crystal & space group & functional & result \\
\hline
Cu1 La2 N1 Zn1 & P4/mmm & PET-OMat-S (machine-learned potential) & Voigt–Reuss–Hill shear modulus 36.70 GPa; VRH Young's modulus 94.72 GPa; single-crystal elastic constant C11 132.6 GPa; single-crystal elastic constant C12 37.36 GPa; single-crystal elastic constant C13 52.72 GPa; single-crystal elastic constant C33 128.0 GPa \\
In1 N1 Y2 & R-3m & SevenNet-l3i5 (machine-learned potential) & Voigt–Reuss–Hill shear modulus 35.29 GPa; VRH Young's modulus 93.69 GPa; single-crystal elastic constant C11 126.1 GPa; single-crystal elastic constant C12 61.51 GPa; single-crystal elastic constant C13 70.37 GPa; single-crystal elastic constant C33 167.1 GPa \\
Pt3O8 & R-3 & SevenNet-l3i5 (machine-learned potential) & Voigt–Reuss–Hill shear modulus 71.03 GPa; VRH Young's modulus 186.8 GPa; single-crystal elastic constant C11 262.4 GPa; single-crystal elastic constant C12 137.6 GPa; single-crystal elastic constant C13 113.3 GPa; single-crystal elastic constant C33 262.0 GPa \\
Co1 Cu1 Ni1 Ta1 & Pmmm & PET-OMat-S (machine-learned potential) & Voigt–Reuss–Hill shear modulus 57.55 GPa; VRH Young's modulus 157.5 GPa; Voigt-Reuss-Hill Poisson ratio ν_VRH 0.368; aggregate compressional wave velocity VP 4.814 km/s; polycrystalline shear wave velocity 2.198 km/s; elastic Debye temperature θD 316.8 K \\
Ge1 Si1 Sn2 & P-4m2 & PET-OMAD-S (machine-learned potential) & Voigt–Reuss–Hill shear modulus 27.50 GPa; VRH Young's modulus 70.54 GPa; single-crystal elastic constant C11 95.54 GPa; single-crystal elastic constant C12 25.35 GPa; single-crystal elastic constant C13 41.44 GPa; single-crystal elastic constant C33 78.91 GPa \\
Al1 Ca1 S4 Tl1 & Cmcm & GGA-PBEsol & Voigt–Reuss–Hill shear modulus 13.70 GPa; VRH Young's modulus 37.83 GPa; Voigt-Reuss-Hill Poisson ratio ν_VRH 0.381; aggregate compressional wave velocity VP 4.254 km/s; polycrystalline shear wave velocity 1.866 km/s \\
Ba2AuO2Br & R-3m & GGA-PBEsol & Voigt–Reuss–Hill shear modulus 13.89 GPa; VRH Young's modulus 37.82 GPa; single-crystal elastic constant C11 70.68 GPa; single-crystal elastic constant C12 40.85 GPa; single-crystal elastic constant C13 30.93 GPa \\
Ag1 Al1 Mo5 Ru1 & Pmm2 & PET-OMat-S (machine-learned potential) & Voigt–Reuss–Hill shear modulus 70.81 GPa; VRH Young's modulus 190.9 GPa; Voigt-Reuss-Hill Poisson ratio ν_VRH 0.348; aggregate compressional wave velocity VP 5.623 km/s; polycrystalline shear wave velocity 2.714 km/s; elastic Debye temperature θD 364.6 K \\
Mg2Y2AgAu3 & I4mm & PET-OMAD-S (machine-learned potential) & Voigt–Reuss–Hill shear modulus 29.59 GPa; VRH Young's modulus 78.65 GPa; largest normal-mode wavenumber at the simulation cell's Brillouin-zone center 235.4 cm-1; ΔH_mix relative to MgYAu2 (P4/mmm) and MgYAg2 (P4/mmm) -6.494 meV atom⁻¹; Voigt-Reuss-Hill Poisson ratio ν_VRH 0.329; aggregate compressional wave velocity VP 3.478 km/s \\
Cd2 Hg2 Se3 Te1 & P-4m2 & Stillinger-Weber (force field) & Voigt–Reuss–Hill shear modulus 21.84 GPa; VRH Young's modulus 57.05 GPa; single-crystal elastic constant C11 77.72 GPa; single-crystal elastic constant C12 29.09 GPa; single-crystal elastic constant C13 38.44 GPa; single-crystal elastic constant C33 74.08 GPa \\
Ba2AlNbO6 & Fm-3m & GGA-PBEsol & Voigt–Reuss–Hill shear modulus 103.8 GPa; VRH Young's modulus 259.5 GPa; Voigt-Reuss-Hill Poisson ratio ν_VRH 0.250; aggregate compressional wave velocity VP 6.913 km/s; polycrystalline shear wave velocity 3.990 km/s \\
HgPbCl6 & R-3 & PET-MAD-S 1.6+D3(BJ) (machine-learned potential) & Voigt–Reuss–Hill shear modulus 5.70 GPa; VRH Young's modulus 16.05 GPa; single-crystal elastic constant C11 40.00 GPa; single-crystal elastic constant C12 23.66 GPa; single-crystal elastic constant C13 21.24 GPa; single-crystal elastic constant C33 51.23 GPa \\